We ran r2SCAN on C2GaMgMn4 in P-6m2 and found that its mean Bader charge (Mg) is 1.40 e, its mean Bader charge (Mn) is 0.44 e, its mean Bader charge (Ga) is -0.33 e and its mean Bader charge (C) is -1.41 e.
We ran r2SCAN on Ir4LaMg8 in I4/mmm and found that its mean Bader charge (La) is 1.32 e, its mean Bader charge (Mg) is 1.42 e and its mean Bader charge (Ir) is -3.18 e.
We ran r2SCAN on Hf6SiBi2 in P-62m and found that its mean Bader charge (Hf) is 0.93 e, its mean Bader charge (Si) is -2.22 e and its mean Bader charge (Bi) is -1.68 e.
When AsGeS2Sc4 in P2/m is calculated with r2SCAN, the mean Bader charge (Sc) is 1.65 e, the mean Bader charge (Ge) is -1.84 e, the mean Bader charge (As) is -1.75 e and the mean Bader charge (S) is -1.51 e.
When AcAs2O8Rb3 in P-3m1 is calculated with r2SCAN, the mean Bader charge (Rb) is 0.88 e, the mean Bader charge (Ac) is 2.37 e, the mean Bader charge (As) is 2.79 e and the mean Bader charge (O) is -1.32 e.
When C11H14N2O7S in P21 is calculated with r²SCAN+rVV10, the mean Bader charge (C) is 0.58 e, the mean Bader charge (H) is 0.17 e, the mean Bader charge (O) is -1.24 e, the mean Bader charge (N) is -1.32 e and the mean Bader charge (S) is 2.61 e.
When Cr2Fe3Rh4 in C2/m is calculated with r2SCAN, the mean Bader charge (Cr) is 0.78 e, the mean Bader charge (Fe) is 0.34 e and the mean Bader charge (Rh) is -0.65 e.
When Hf2N4Ta in Fd-3m is calculated with r2SCAN, the mean Bader charge (Hf) is 2.33 e, the mean Bader charge (Ta) is 2.48 e and the mean Bader charge (N) is -1.78 e.